{"formula": "In2GaAlSb4", "sg": "Amm2", "xc": "PBEsol", "remark": "without LO-TO splitting", "highest phonon wavenumber at q = 0 (without LO–TO splitting) [cm^-1]": 298}
{"formula": "K2Cu2STe", "sg": "Amm2", "xc": "PET-OMAD-S (machine-learned potential)", "remark": "without LO-TO splitting", "highest phonon wavenumber at q = 0 (without LO–TO splitting) [cm^-1]": 407}
{"formula": "Ag4MnNiGe2S8", "sg": "Amm2", "xc": "PET-OMat-S (machine-learned potential)", "remark": "without LO-TO splitting", "highest phonon wavenumber at q = 0 (without LO–TO splitting) [cm^-1]": 333}
{"formula": "Sc2PdAuGa4", "sg": "Amm2", "xc": "MACE-MPA-0 (machine-learned potential)", "remark": "without LO-TO splitting", "highest phonon wavenumber at q = 0 (without LO–TO splitting) [cm^-1]": 209}
{"formula": "In2Ga3P4As", "sg": "R3m", "xc": "PET-OMAD-S (machine-learned potential)", "remark": "without LO-TO splitting", "highest phonon wavenumber at q = 0 (without LO–TO splitting) [cm^-1]": 354}
{"formula": "PtHg7", "sg": "Fm-3m", "xc": "MACE-MPA-0 (machine-learned potential)", "remark": "without LO-TO splitting", "highest phonon wavenumber at q = 0 (without LO–TO splitting) [cm^-1]": 92}
{"formula": "TaWNiAl5", "sg": "Pmm2", "xc": "PBEsol", "remark": "without LO-TO splitting", "highest phonon wavenumber at q = 0 (without LO–TO splitting) [cm^-1]": 403}
{"formula": "ordered Mg0.5Zn0.5O", "sg": "R3m", "xc": "PBEsol", "remark": "without LO-TO splitting", "highest phonon wavenumber at q = 0 (without LO–TO splitting) [cm^-1]": 608}
{"formula": "TaCr2Co5", "sg": "Cmmm", "xc": "PBEsol", "remark": "without LO-TO splitting", "highest phonon wavenumber at q = 0 (without LO–TO splitting) [cm^-1]": 285}
{"formula": "Zn7S2Se2Te3", "sg": "C2/m", "xc": "PET-OMat-S (machine-learned potential)", "remark": "without LO-TO splitting", "highest phonon wavenumber at q = 0 (without LO–TO splitting) [cm^-1]": 229}
{"formula": "V3GeSi5", "sg": "I4mm", "xc": "SevenNet-l3i5 (machine-learned potential)", "remark": "without LO-TO splitting", "highest phonon wavenumber at q = 0 (without LO–TO splitting) [cm^-1]": 386}
{"formula": "Sc2In2As3F3", "sg": "C2", "xc": "PET-MAD-S 1.6+D3(BJ) (machine-learned potential)", "remark": "without LO-TO splitting", "highest phonon wavenumber at q = 0 (without LO–TO splitting) [cm^-1]": 415}
{"formula": "BaTiPb2O6", "sg": "F-43m", "xc": "SevenNet-0 (machine-learned potential)", "remark": "without LO-TO splitting", "highest phonon wavenumber at q = 0 (without LO–TO splitting) [cm^-1]": 711}
{"formula": "Li2Tl2SiS6", "sg": "Cc", "xc": "PBEsol", "remark": "without LO-TO splitting", "highest phonon wavenumber at q = 0 (without LO–TO splitting) [cm^-1]": 556}
{"formula": "PbMnWO6", "sg": "P312", "xc": "MACE-MPA-0 (machine-learned potential)", "remark": "without LO-TO splitting", "highest phonon wavenumber at q = 0 (without LO–TO splitting) [cm^-1]": 740}
{"formula": "Li2InGaSe4", "sg": "I-42m", "xc": "PET-OMAD-S (machine-learned potential)", "remark": "without LO-TO splitting", "highest phonon wavenumber at q = 0 (without LO–TO splitting) [cm^-1]": 409}
{"formula": "VRuCoAl", "sg": "P4mm", "xc": "PBEsol", "remark": "without LO-TO splitting", "highest phonon wavenumber at q = 0 (without LO–TO splitting) [cm^-1]": 394}
{"formula": "RuIr7", "sg": "Fm-3m", "xc": "GFN1-xTB (tight binding)", "remark": "without LO-TO splitting", "highest phonon wavenumber at q = 0 (without LO–TO splitting) [cm^-1]": 125}
{"formula": "PbH3BrClF", "sg": "Pnma", "xc": "rVV10", "remark": "without LO-TO splitting", "highest phonon wavenumber at q = 0 (without LO–TO splitting) [cm^-1]": 1823}
{"formula": "CoPdSi4", "sg": "P4/mmm", "xc": "PET-OMat-S (machine-learned potential)", "remark": "without LO-TO splitting", "highest phonon wavenumber at q = 0 (without LO–TO splitting) [cm^-1]": 365}
{"formula": "Mg3Pd4Al2", "sg": "P-3m1", "xc": "PET-MAD-S 1.6 (machine-learned potential)", "remark": "without LO-TO splitting", "highest phonon wavenumber at q = 0 (without LO–TO splitting) [cm^-1]": 325}
{"formula": "V2GaSi", "sg": "P63/mmc", "xc": "PET-OMAD-S (machine-learned potential)", "remark": "without LO-TO splitting", "highest phonon wavenumber at q = 0 (without LO–TO splitting) [cm^-1]": 469}
{"formula": "Ti3MoGa2", "sg": "Cmmm", "xc": "SevenNet-l3i5 (machine-learned potential)", "remark": "without LO-TO splitting", "highest phonon wavenumber at q = 0 (without LO–TO splitting) [cm^-1]": 262}
{"formula": "Zn2Al2N2SO", "sg": "Pm", "xc": "SevenNet-l3i5 (machine-learned potential)", "remark": "without LO-TO splitting", "highest phonon wavenumber at q = 0 (without LO–TO splitting) [cm^-1]": 726}